{"compound": "PtTa2S2Se4", "system": "P on the Se site (3-fold site) in a sheet, doped with 25% phosphorus", "method": "DFT-HSE06", "D(E) averaged from about 0.4 eV below to about 0.4 eV above EF [states/eV per atom]": 0.191}
{"compound": "BaCu", "space_group": "R-3m", "system": "Sr substituting for Ba, 1 in 14", "method": "r2SCAN+SOC", "D(E) averaged from about 0.4 eV below to about 0.4 eV above EF [states/eV per atom]": 0.755}
{"compound": "LaYP2", "space_group": "P4/mmm", "method": "DFT (LDA)", "D(E) averaged from about 0.4 eV below to about 0.4 eV above EF [states/eV per atom]": 0.141}
{"compound": "orthorhombic TaMoIr2Co4", "space_group": "Amm2, #38", "system": "neutral Ir vacancy, 32-atom simulation cell", "method": "DFT (LDA)", "D(E) averaged from about 0.4 eV below to about 0.4 eV above EF [states/eV per atom]": 0.979, "spin polarization near the Fermi level [%]": -2.75, "net spin magnetisation per cell [Bohr magnetons]": 1.325, "highest spin moment of any atom [Bohr magnetons]": 0.293}
{"compound": "monoclinic Ti3C2N", "space_group": "C2/m, #12", "system": "Hf on the Ti site (site 2 of 2), 1 out of 15", "method": "DFT-PBEsol", "D(E) averaged from about 0.4 eV below to about 0.4 eV above EF [states/eV per atom]": 0.262}
{"compound": "Au7In2Ga2", "space_group": "C2/m", "method": "DFT-PBEsol", "D(E) averaged from about 0.4 eV below to about 0.4 eV above EF [states/eV per atom]": 0.284, "isotropic shear modulus μ (Hill approximation) [GPa]": 19.48, "Hill-averaged Young's modulus [GPa]": 54.96, "Voigt-Reuss-Hill Poisson ratio ν_VRH": 0.411, "longitudinal wave velocity of the polycrystalline aggregate [km s⁻¹]": 3.072, "transverse acoustic velocity vT in polycrystalline form [km s⁻¹]": 1.197}
{"compound": "CoNi3Cu4", "space_group": "P-4m2", "method": "DFT (LDA)", "D(E) averaged from about 0.4 eV below to about 0.4 eV above EF [states/eV per atom]": 1.115, "spin polarization near the Fermi level [%]": -52.69, "highest spin moment of any atom [Bohr magnetons]": 1.542}
{"compound": "Ba2Pd4SnSb3", "space_group": "P-4m2", "method": "DFT-PBEsol", "D(E) averaged from about 0.4 eV below to about 0.4 eV above EF [states/eV per atom]": 0.518}